DFT results

* trigonal CdHgMgS₃ (P3m1, no. 156), substitutional copper impurity at the mercury site (site 2 of 2), 1/6 substitution: HSE06 hybrid DFT (remark: doubtful: the k-mesh, or the interpolation on it, may be too coarse) computed max. energy gap near EF 1.429 eV, total magnetization of the cell 0.000 Bohr magnetons, largest local magnetic moment (spin contribution) 0.000 Bohr magnetons
* HfW3C4 (C2/m), (010) surface, 6.2 Å film: DFT (PBEsol) surface formation energy 3.0 J/m^2
* Cd2Zn2S3Se (Amm2), P substituting for S (site 2 of 2), 1 in 12: HSE06 hybrid DFT computed max. energy gap near EF 1.897 eV, computed highest occupied to lowest unoccupied eigenvalue gap 0.000 eV
* cubic F₆KSb (001) surface (Fm-3m, no. 225), film 9.0 angstroms in thickness: PBEsol+D3(BJ) ionisation energy 9.5 eV
* tetragonal Ba₈La (100) surface (I4/mmm, no. 139), film 19.0 angstroms in thickness: r2SCAN+SOC DOS near EF (about ±0.2 eV) 1.946 states/eV per atom
* Fe2Rh2Pt5 (Fmmm), (010) surface, 11.4 Å film: PBEsol+DMFT maximum long-time d-shell magnetic moment in the paramagnetic phase 2.840 Bohr magnetons, max. d-shell μ_inst 3.008 Bohr magnetons
* monoclinic Cu₂NiSb₂Sn₂ (Cm, no. 8): DFT (PBEsol) (remark: doubtful: the cell and its end members may not have kept one structure) mixing energy relative to NiCu₂Sn₄ and NiCu₂Sb₄ in the R-3m structure 17.89 meV atom⁻¹
* Ir3Se2Te4 (C2/m), (100) surface, 9.7 Å film: r2SCAN meta-GGA DOS near EF (about ±0.2 eV) 0.531 states/eV per atom
* rutile O₂Ru: DFT-LDA DOS near EF (about ±0.4 eV) 0.662 states/eV per atom
* tetragonal BaCo₂N₂ (101) surface (I4/mcm, no. 140), film 7.5 angstroms in thickness: r2SCAN meta-GGA surface formation energy 1.1 J/m^2
* Hf5Fe4Al (P4/mmm): DFT (PBEsol) DOS near EF (about ±0.2 eV) 0.575 states/eV per atom, Hill-averaged shear modulus GH 61.63 GPa, aggregate Young's modulus Y (VRH) 164.1 GPa, c11 264.0 GPa, c12 88.44 GPa, c13 138.1 GPa
* trigonal C₃Nb₂Ta₃Ti (P3m1, no. 156), substitutional tungsten impurity at the tantalum site (site 1 of 3), 1/12 substitution: r2SCAN meta-GGA length of lattice vector a 3.101 Å, c lattice constant 14.81 Å, average bond length at the dopant site (3 nearest neighbors) 2.140 Å, ΔV_atom/V_atom -0.535 %
* tetragonal GeTi₂ (I4/mmm, no. 139): r2SCAN meta-GGA E_form -0.6 eV per atom
* SnGeTe3 (Ima2), Cu substituting for Sn, 1 in 6: r2SCAN meta-GGA DOS near EF (about ±0.4 eV) 0.215 states/eV per atom
* rhombohedral F₆Li₂Pb (R3, no. 146), neutral vacancy on the fluorine sublattice (site 2 of 2), 36-atom supercell: DFT (PBEsol) total magnetization of the cell 1 Bohr magnetons, largest local magnetic moment (spin contribution) 0.172 Bohr magnetons
* monoclinic Hf₃Pt₂Se₁₀ (C2/m, no. 12), two-dimensional crystal, thickness of 2 layers: vdW-DF-C09 ionisation energy 5.4 eV